First-principles data

- Cr2Co (space group #227), at the lattice parameters of Cr2Ru: DFT-PBEsol DOS within ~0.2 eV of EF 1.109 states/eV per atom, near-EF spin polarization -0.86 %, largest single-site spin moment (m_max) 0.718 μ_B
- Li2LaSi2 (space group #123): AM05 DOS within ~0.2 eV of EF 0.540 states/eV per atom
- MoOs3 (space group #59): r2SCAN+SOC DOS within ~0.2 eV of EF 0.760 states/eV per atom
- Ga3Al2PSb4 (space group #160), -3.6% uniaxial strain parallel to [11-20]: DFT-PBEsol DOS within ~0.2 eV of EF 0.029 states/eV per atom, elastic strain energy 9.455 meV atom⁻¹, axial stress under uniaxial loading (tensile positive) -3.159 GPa
- Cu3BS4 (space group I-42m): BEEF-vdW DOS within ~0.2 eV of EF 0.666 states/eV per atom
- MgLuPd4In2 (space group #166), +1.5% uniaxial strain parallel to [0001]: LDA (VWN) DOS within ~0.2 eV of EF 0.383 states/eV per atom
- LaSb (space group P63/mmc): DFT-HSE06 DOS within ~0.2 eV of EF 0.105 states/eV per atom
- Mo3Rh4Ni (space group Cmm2): DFT-HSE06 DOS within ~0.2 eV of EF 0.689 states/eV per atom
- Ag7Au (space group #12), at the lattice parameters of Ag7Cu: HISS DOS within ~0.2 eV of EF 0.197 states/eV per atom
- Zr2NbSi2 (space group #127), -3.6% uniaxial strain parallel to [110]: DFT-PBEsol DOS within ~0.2 eV of EF 0.420 states/eV per atom, elastic strain energy 20.59 meV atom⁻¹, axial stress under uniaxial loading (tensile positive) -10.33 GPa
- In2AsSb (space group P4/nmm), started as P4/nmm: DFT-r2SCAN (remark: doubtful) DOS within ~0.2 eV of EF 0.312 states/eV per atom
- LaZn2GaAl (space group #44), 2 GPa: DFT-PBEsol DOS within ~0.2 eV of EF 0.287 states/eV per atom
- InAlAsSb (space group #123): optB88-vdW DOS within ~0.2 eV of EF 0.588 states/eV per atom, Fermi-surface average of vF 6.919 10⁵ m/s
- V3B4 (space group #71), -3% uniaxial strain parallel to [001]: DFT-r2SCAN DOS within ~0.2 eV of EF 0.379 states/eV per atom, elastic strain energy 16.04 meV atom⁻¹, axial stress under uniaxial loading (tensile positive) -20.47 GPa
- BaMgAgGa (space group R3m), at 1.5 GPa: DFT-PBEsol DOS within ~0.2 eV of EF 0.624 states/eV per atom, Fermi-surface average of vF 3.477 10⁵ m/s
- cubic perovskite calcium ruthenium trioxide: optB88-vdW DOS within ~0.2 eV of EF 0.599 states/eV per atom, near-EF spin polarization 8.78 %, largest single-site spin moment (m_max) 0.947 μ_B